DFT results

Crystal  Space group  Method  Result
UZr2F11  Ibam  r2SCAN+U shifted to the HSE06 gap  index of refraction along a at a wavelength of 589 nm 1.75; nb(589 nm) 1.89; refractive index n in the crystallographic c direction at λ = 589 nm 1.73
C₇H₇AgO₃S  #14  r2SCAN+rVV10 shifted to the HSE06 gap  direct absorption edge (α = 1 μm⁻¹) 5.08 eV; theoretical absorption onset relative to the band gap 0.35 eV; direct absorption edge (α = 10 μm⁻¹) 5.21 eV; optical absorption coefficient for vertical transitions at a wavelength of 589 nm 0.00 per μm; photovoltaic efficiency limit of a 0.5 μm film from direct optical transitions 0.0 %
tetragonal Ru₂Sn₃  -  r²SCAN  electron occupation of the 4d subshell per ruthenium atom 7.6; band center ε_4d − EF of occupied Ru states -2.52 eV; electron occupation of the 5s subshell per tin atom 1.4; band center ε_5s − EF of occupied Sn states -7.86 eV; electron occupation of the 5p subshell per tin atom 2.4; band center ε_5p − EF of occupied Sn states -3.86 eV
KSiF₅  #44  r2SCAN shifted to the HSE06 gap  static index of refraction (electronic only) 1.31; electronic dielectric constant 1.71; RI at 589 nm 1.31; static electronic birefringence 0.002; optical birefringence at 589 nm 0.002; νd 130